LDA run on (010)-oriented FeB-type PtY surface, 9.0 Å thick finished: electronic density of states near the Fermi level (within about 0.2 eV) = 0.600 states/eV per atom
PBEsol run on (112̄0)-oriented Cu₂AgCo surface (space group P6̄m2), 6.5 Å thick finished: E_surf = 1.54 J m-2
PBE run on In₆As₅P (space group Cm) finished: average volume per atom = 29.1 Å^3/atom
PBEsol run on ordered AlP₀.₅Sb₀.₅ (space group R3m) finished: lattice parameter along the a axis = 4.106 Å, lattice constant c = 20.24 Å, mass density = 3.484 g/cm^3, ⟨dNN⟩ = 2.450 Å, mean separation ⟨d⟩ between phosphorus and its 4 closest neighbors = 2.441 Å
r²SCAN run on InGaAsBi (space group R3m), Zn substituting for In, 1 in 7 finished: lattice parameter along the a axis = 4.355 Å, lattice constant c = 21.63 Å, average distance from the impurity site to the 4 nearest atoms = 2.567 Å, relative change in volume per atom = -1.906 %
r²SCAN run on (101̄0)-oriented lead monosulfide surface (space group P6₃mc), 14.2 Å thick (remark: doubtful: it includes the strain energy of another functional's geometry) finished: E_surf = 0.35 J m-2
r²SCAN run on (001)-oriented cobalt(II) tantalate surface (space group P4₂/mnm), 4.5 Å thick finished: largest local magnetic moment (spin contribution) = 2.687 μ_B
r²SCAN run on (112̄0)-oriented ordered In₀.₈Ga₀.₂As surface (space group R3m), 8.5 Å thick finished: VBM depth below vacuum = 5.16 eV
PBE run on HfZrCN (space group R3m), (11-20) surface, 9.7 Å film finished: electronic density of states near the Fermi level (within about 0.2 eV) = 0.367 states/eV per atom
PBEsol run on (100)-oriented Nb₂CO₂Se surface (space group P2₁), 5.4 Å thick finished: E_surf = 0.82 J m-2
PBE run on (001)-oriented monoclinic zirconium(IV) oxide surface, 7.8 Å thick finished: EA = 3.13 eV; vs observed: ZrO2 (phase not stated): electron affinity 2.4 eV
PBE run on NbTaO₅ (space group Cm), neutral tantalum vacancy (VTa), supercell size: 28 atoms (remark: doubtful) finished: net spin magnetic moment per cell = 2.936 μ_B, largest local magnetic moment (spin contribution) = 0.846 μ_B
rigid-ion Morse (force field) run on TiGe2O6 (space group C2) finished: G_Hill = 19.22 GPa, modulus of elasticity (Hill average) = 25.79 GPa, highest zone-center phonon frequency of the computed cell = 1036 cm^-1, E_mix (ref. GeO₂ and TiO₂, both P3221) = 1.124 meV/atom, Hill-averaged Poisson ratio = -0.329, longitudinal sound velocity vl (polycrystalline) = 3.190 km/s
PET-OMat-S (machine-learned potential) run on BiSnSbTe₄ (space group R3m), neutral tin vacancy (VSn), 28-atom supercell, referenced to the pure elements (remark: doubtful: it includes the strain energy of another functional's geometry) finished: formation enthalpy = 0.68 eV
r²SCAN run on Ir₃Ru₇ (space group P3m1), manganese incorporated on the ruthenium sublattice (MnRu) (site 6 of 7), 14.3% Mn-doped finished: electronic density of states near the Fermi level (within about 0.4 eV) = 0.839 states/eV per atom
HSE06 run on B₃P₂N (space group Cmcm), 2D sheet, 1 ML finished: VBM depth below vacuum = 4.70 eV
PBE run on (010)-oriented Hf₄CN surface (space group Cmmm), 3.8 Å thick finished: electron work function = 3.63 eV
PBE+D3 run on In₃AsSb₂ (space group Imm2) finished: average volume per atom = 33.6 Å^3/atom
r²SCAN run on ordered Zr₀.₂Ti₀.₈N (space group I4/m), molybdenum incorporated on the titanium sublattice (MoTi), 1 of 16 replaced finished: electronic density of states near the Fermi level (within about 0.4 eV) = 0.403 states/eV per atom
r²SCAN+rVV10 run on CaAg (space group Cmcm), (001) surface, 11.7 Å film finished: electron work function = 3.18 eV
LDA run on SnZnMgGeO₆ (space group R3) finished: average volume per atom = 10.3 Å^3/atom
PBE run on potassium aluminium molybdate (space group P3̄m1) finished: theoretical smallest direct gap = 3.926 eV
RPBE run on In2GaAlO6 (space group P-6m2), neutral O vacancy (next to 1 Al), 30-atom cell finished: theoretical widest DOS gap near the Fermi level EF = 0.979 eV, theoretical occupied-unoccupied gap = 0.655 eV
HSE06 run on hexagonal molybdenum(IV) telluride, neutral molybdenum vacancy (VMo), supercell size: 24 atoms (remark: doubtful: the step to a band edge, which was taken from another method's bands, may not hold here) finished: theoretical widest DOS gap near the Fermi level EF = 0.238 eV, theoretical occupied-unoccupied gap = 0.238 eV; vs observed: undoped MoTe2 (2H, P63/mmc): band gap 1.0 eV (bulk, indirect)
PBE0@PBE run on (010)-oriented Rh2O3(II)-type diindium trioxide surface, 11.0 Å thick finished: theoretical smallest direct gap = 2.330 eV; vs observed: bulk In2O3 (cubic, Ia-3): band gap 2.8 eV
r²SCAN+rVV10 run on B2 AlIr (space group Pm3̄m), neutral aluminum-on-iridium antisite (AlIr), supercell size: 32 atoms (remark: doubtful) finished: electronic density of states near the Fermi level (within about 0.4 eV) = 0.223 states/eV per atom
PBE run on YAgF4 (space group R-3m), (11-20) surface, 6.0 Å film finished: EA = 4.20 eV
PBE run on ordered Sn₀.₅Ge₀.₅Se₂ (space group I4̄), indium incorporated on the tin sublattice (InSn), (001)-oriented, in-plane biaxial strain of +1.5%, 1 of 5 sites doped finished: net spin magnetic moment per cell = 0.919 μ_B, largest local magnetic moment (spin contribution) = 0.055 μ_B
PBEsol run on Al₂CuMg, thin film exposing the (001) face, around 14 Å in thickness finished: electronic density of states near the Fermi level (within about 0.2 eV) = 0.357 states/eV per atom
PET-OMAD-S (machine-learned potential) run on Pt2Ga3 (space group P-3m1), (0001) surface, 10.5 Å film finished: E_surf = 1.11 J m-2
SevenNet-l3i5 (machine-learned potential) run on (101̄0)-oriented dichromium carbide surface (space group P3̄m1), 4.9 Å thick finished: E_surf = 3.08 J m-2
r²SCAN run on Ti₄Zr₄N₅ (space group P4̄m2), carbon incorporated on the nitrogen sublattice (CN) (next to 2 Ti and 4 Zr), 20% C-doped finished: lattice parameter along the a axis = 4.448 Å, lattice constant c = 9.034 Å, average distance from the impurity site to the 6 nearest atoms = 2.223 Å, relative change in volume per atom = 1.327 %